Calculated properties

At the PBEsol ΔSCF on r2SCAN+rVV10 geometries level, an O atom (in C12H28HfO4; bonded to C and Hf; O-C 1.41 Å, O-Hf 1.93 Å; one of 2 alike) of reacted Hf(OiPr)4 (split into C9H21HfO3 (on O) and C3H7O (on Si)) on amorphous SiO₂ with a surface OH density of 4.1 nm⁻² (coverage 0.34 × 10¹⁴ cm⁻²) (remark: not checked against measurements; one small patch, and a learned potential made the glass; the surface is metastable, as it has a lower form; other products may be lower) shows a core-level O 1s binding-energy shift (relative to O bonded to C and Hf in gaseous Hf(OiPr)4) of -0.16 eV.
According to LAK ΔSCF on r2SCAN geometries, an O atom (neighbours Ga at 1.86 Å (which has 4 O), In at 2.09 Å (5 O), In at 2.18 Å (4 O); 2.62 Å from the defect) at an O vacancy holding one H (charge -1; as H on metal; the missing O was bonded to 2 In and 1 Ga; nearest metals In at 1.6 Å, Ga at 1.8 Å, In at 2.5 Å, Ga at 3.1 Å and Ga at 3.3 Å) in non-crystalline In-Ga oxide of metal composition In:Ga = 1:2 (remark: not checked against measurements; a learned potential made the glass; metals trap two of the electrons, and in HSE06 such forms are almost never as stable as charge +1; without the cell's charged background, about 0.2 eV higher per unit of positive charge) has a ΔBE(O 1s) relative to the O mean in the defect-free film of -0.79 eV.
According to HSE06 ΔSCF, an O atom (bonded to 3 Al at 1.73 to 1.88 Å; 1.8 Å from the defect's centre; 4.8 Å into the amorphous Al2O3 from the interface) at an O vacancy (charge +2; 4.2 Å into the amorphous Al2O3 from the interface) in a stack of amorphous ZrO₂ film on amorphous Al₂O₃ (remark: atoms' shifts narrowly missed their lab check; one small model of the interface; includes a wider rearrangement of the stack; includes this model's interface dipole) has an O 1s XPS peak shift toward higher binding energy from the average position inside the amorphous ZrO₂ before the defect is introduced of 1.43 eV.
According to r2SCAN ΔSCF on HSE06 geometries, an O atom (bonded to 1 Si at 1.63 Å and 1 Al at 1.69 Å with an angle of 124°; 4.7 Å from the defect's centre; 0.8 Å into the amorphous SiO2 from the interface) at interstitial H (charge -1; 2.2 Å into the amorphous Al2O3 from the interface) in a stack of amorphous Al₂O₃ film on amorphous SiO₂ (remark: atoms' shifts narrowly missed their lab check; one small model of the interface; includes a wider rearrangement of the stack) has an O 1s chemical shift relative to the same atom in the absence of the defect of -0.56 eV.
According to r2SCAN ΔSCF on HSE06 geometries, an O atom (bonded to 1 B at 1.37 Å and 1 Si at 1.66 Å with an angle of 144°; bonded to the added B; 5.4 Å into the amorphous Si4O5N2 from the interface) at a Si dangling bond (backed by two N and one O) with B in place of the Si (charge 0; 4.0 Å into the amorphous Si4O5N2 from the interface) in a stack of Si₄O₅N₂ on (001)-oriented Si (remark: atoms' shifts narrowly missed their lab check; one small model of the interface) has an O 1s chemical shift relative to the same atom in the absence of the defect of 0.11 eV.
At the PBEsol ΔSCF on r2SCAN geometries level, the La–H complex (La(Zr)–Hᵢ) in HfZrO₄ (space group Pc) (polar orthorhombic phase, Hf and Zr in alternate (001) planes, charge 0, atom: O with 1 H at 0.97 Å, 1 Zr at 2.13 Å, 1 Hf at 2.24 Å and 1 La at 2.47 Å, 1.0 Å from the defect) (remark: such values missed their lab check) shows an oxygen 1s core-electron binding energy minus its value at the same site in the defect-free lattice of 2.03 eV and an O 1s BE shift referenced to the mean over O sites in the pristine host of 1.80 eV.
According to PBEsol ΔSCF on HSE06 geometries, an O atom (bonded to 1 H at 0.97 Å, 1 Si at 1.70 Å and 1 In at 2.23 Å; bonded to the added H; 0.6 Å into the amorphous SiO2 from the interface) at N on O's site with added H (charge +6; 0.2 Å into the amorphous InGaZnO4 from the interface) in a stack of amorphous InGaZnO₄ capped with amorphous SiO₂ (model no. 2) (remark: atoms' shifts narrowly missed their lab check; one small model of the interface; includes a wider rearrangement of the stack; an unsure alignment) has an O 1s chemical shift relative to the same atom in the absence of the defect of 3.14 eV, an initial-state contribution to the O 1s core-level shift relative to the same atom without the defect of 2.33 eV and a core-hole screening contribution to the O 1s shift with respect to the same atom in the absence of the defect of 0.81 eV.
According to r2SCAN ΔSCF, an O atom (bonded to 3 Hf at 2.08 to 2.16 Å and 1 Ti at 2.23 Å; 2.9 Å from the defect's centre; 2.2 Å into the monoclinic HfO2(010) from the electrode's outer plane) at an O vacancy (2.2 Å into the monoclinic HfO2(010) from the electrode's outer plane) in a stack of (010)-oriented monoclinic HfO₂ between two (001)-oriented TiN electrodes (remark: atoms' shifts narrowly missed their lab check; one small model of the interface; the stack has a lower, rebuilt form) has an O 1s chemical shift relative to the same atom in the absence of the defect of -0.13 eV.
At the RPBE ΔSCF on r2SCAN+rVV10 geometries level, an O atom (in CO; bonded to C) of the adsorbed product of the step CCTBA → CO* + C11H10Co2O5* (CCTBA dissociates at its Co-C bond) on pristine TiN(100) (coverage 0.86 × 10¹⁴ cm⁻²) (remark: not checked against measurements; the product may have lower forms) shows a ΔE_B(O 1s) + Φ(adsorbate-free surface), relative to gaseous Co2(CO)6(HC≡CtBu), O bonded to C of -3.56 eV.
At the r2SCAN ΔSCF level, an O atom (of a hydroxyl; neighbours In at 2.17 Å (which has 6 O), In at 2.20 Å (6 O); H at 0.972 Å; 0.97 Å from the defect) at interstitial H (charge -1; as a hydroxyl; nearest metals In at 2.4 Å, In at 2.6 Å, Zn at 2.7 Å, Zn at 2.7 Å and In at 2.8 Å) in non-crystalline In-Zn oxide of metal composition In:Zn = 2:1 (remark: a learned potential made the glass; it may ionize in a larger cell; metals trap two of the electrons, and in HSE06 such forms are almost never as stable as charge +1; without the cell's charged background, about 0.2 eV higher per unit of positive charge) shows a ΔBE(O 1s) relative to the O mean in the defect-free film of 1.32 eV.
At the RPBE ΔSCF on r2SCAN+rVV10 geometries level, an O atom (bonded to C and Hf) of intact adsorbed Hf(OiPr)4 on adsorbate-free Ru (0001) facet (coverage 0.63 × 10¹⁴ cm⁻²) (remark: not checked against measurements) shows a core-level O 1s binding-energy shift (relative to O bonded to C and Hf in gaseous Hf(OiPr)4, after adding the adsorbate-free surface's work function) of -0.48 eV.
According to r2SCAN ΔSCF, an O atom (bonded to 2 Si at 1.61 to 1.66 Å with an angle of 138°; 2.4 Å from the defect's centre; 3.7 Å into the amorphous SiO2 from the electrode's outer plane) at an O vacancy (1.9 Å into the amorphous SiO2 from the electrode's outer plane) in a stack of TiN(001)/a-SiO₂/TiN(001) stack with 1.7 extra O atoms per nm² (remark: atoms' shifts narrowly missed their lab check; one small model of the interface) has an O 1s chemical shift relative to the same atom in the absence of the defect of -0.83 eV.
According to PBEsol ΔSCF on r2SCAN geometries, the La–vacancy complex (La(Al)–v(O)) in α-Al₂O₃ (space group R3̄c) (charge +2, atom: O with 5 Al at 1.90 to 2.21 Å, 2.0 Å from the defect) (remark: such values missed their lab check) has an O 1s XPS chemical shift relative to the defect-free host of 1.19 eV.
At the HSE06 ΔSCF on r2SCAN+rVV10 geometries level, an O atom (bonded to O, and to Si of the surface) of intact adsorbed O3 on clean Si₀.₅Ge₀.₅(100)-p(2×2) with buckled dimers (coverage 0.82 × 10¹⁴ cm⁻²) (remark: not checked against measurements; one random arrangement of the alloy; at best metastable, as a reacted form is lower; less sure, as electrons probably drifted into a level that the hole pulls down) shows an O 1s binding energy minus that of O bonded to O in gaseous O₃ of -5.59 eV.
According to r2SCAN ΔSCF, an added O atom (bonded to 1 Ti at 1.75 Å and 2 Zr at 2.30 to 2.38 Å; 2.5 Å into the monoclinic ZrO2(010) from the electrode's outer plane) at interstitial O (2.5 Å into the monoclinic ZrO2(010) from the electrode's outer plane) in a stack of monoclinic ZrO2(010) between TiN(001) electrodes with 5.5 more O per nm² (remark: atoms' shifts narrowly missed their lab check; one small model of the interface; includes a wider rearrangement of the stack; atoms move off their sites; the shift's zero is unsure by a few tenths of an eV) has an O 1s core-level shift relative to the mean binding energy 3 to 5.5 Å from the metal in defect-free monoclinic ZrO₂(010) of -0.83 eV.
At the PBEsol ΔSCF on HSE06 geometries level, an O atom (bonded to 3 Hf at 2.04 to 2.10 Å; 2.5 Å from the defect's centre; 3.3 Å into the amorphous HfO2 from the SiO2/HfO2 interface nearest the channel's upper face) at an O vacancy (charge 0; 1.1 Å into the amorphous HfO2 from the SiO2/HfO2 interface nearest the channel's upper face) in a stack of HfO₂/SiO₂/Si(001) (remark: atoms' shifts narrowly missed their lab check; one small model of the interface; a final state kept from drawing electrons into an empty level; includes this model's interface dipole) shows an O 1s BE shift vs. the mean BE inside defect-free a-SiO₂ on the channel's top surface of -1.50 eV, an initial-state (ground-state) contribution to the O 1s CLS vs. the mean line in defect-free amorphous SiO₂ on the upper face of the channel of -0.15 eV and a ΔE_FS(O 1s) relative to the mean line in defect-free amorphous SiO₂ on the channel's upper face of -1.35 eV.